Calculated properties

| compound | system | method | remark | result |
|---|---|---|---|---|
| initially bare cubic TaN(100), then modified (N replaced by 3 F: 1.3 per nm²) | recoil ejection of F from the surface, kick along the outward normal to the F atom, which has 1 F-Ta bond to the surface and is outermost, 0.77 nm² cell at 0 K, one trajectory after a recoil of 6.3 eV | r2SCAN molecular dynamics | the fragment may still share charge with the slab where its flight was stopped | local moment μ_F (within atomic spheres, t = 7.01 fs) 0.00 μB; local moment μ_F (within atomic spheres, t = 15.27 fs) 0.00 μB; local moment μ_F (within atomic spheres, t = 23.46 fs) 0.00 μB; local moment μ_F (within atomic spheres, t = 34.96 fs) 0.28 μB; local moment μ_F (within atomic spheres, t = 47.8 fs) 0.37 μB |
| amorphous HfO2 with 6.7 OH per nm², then modified (OH replaced by F: 3.3 per nm²) | recoil ejection of F from the surface, kick along the outward normal to the F atom, which has 2 F-Hf bonds to the surface and lies 1.93 Å below the highest atom, 1.19 nm² cell at 0 K, one trajectory after a recoil of 9.932 eV | r2SCAN molecular dynamics | the fragment may still share charge with the slab where its flight was stopped; a learned potential made the glass | local moment μ_F (within atomic spheres, t = 48.13 fs) 0.28 μB; local moment μ_F (within atomic spheres, t = 58.63 fs) 0.33 μB; local moment μ_F (within atomic spheres, t = 69.13 fs) 0.36 μB |